Crystal & Space group & Functional & Remark & Formation energy [eV per atom] \\
\hline
monoclinic In3V3N8 & #6 & DFT-PBE & doubtful & -0.23 \\
CoPtGeSi & Pm & DFT-PBE & - & -0.49 \\
monoclinic Nb2MoGeSi5 & #8 & DFT (LDA) & doubtful: it includes the strain energy of another functional's geometry & -0.50 \\
hexagonal LiInPCl & #187 & revPBE & doubtful: it includes the strain energy of another functional's geometry & -0.37 \\
trigonal MgCd3S2Se2 & #156 & DFT (LDA) & - & -0.75 \\
orthorhombic AuSn8Sb & #21 & DFT-PBE & - & 0.02 \\
trigonal Ta2NbN3 & #143 & DFT-PBEsol & - & -1.39 \\
monoclinic In2FeAlO6 & #12 & DFT-PBEsol & - & -1.55 \\